PdFePt₂Ni₄ (space group Pmmm, orthorhombic) was studied in PET-OMat-S (machine-learned potential), where its minimum optical phonon frequency ω_min at the Γ point (imaginary modes negative) equals 93.90 cm^-1. A 2D form of Ge₂PBr (-1% biaxial strain in its plane) was studied in PET-OMAD-S (machine-learned potential), where its minimum optical phonon frequency ω_min at the Γ point (imaginary modes negative) equals 43.51 cm^-1. Within PET-OMAD-S (machine-learned potential), ScRuP (space group P6̄2m, hexagonal) (-2% biaxial strain in the (0001) plane) is found to have a cell volume per atom of 14.2 Å3/atom. ordered GaAs₀.₄Sb₀.₆ (space group R3m, rhombohedral) (+2% biaxial strain in the (0001) plane) was studied in SevenNet-l3i5+D3(BJ) (machine-learned potential), where its cell volume per atom equals 26.4 Å3/atom.